First-principles data

rhombohedral Pt3Cu2 (space group R-3m)
functional: PBEsol
formation energy from the elements: -0.05 eV/atom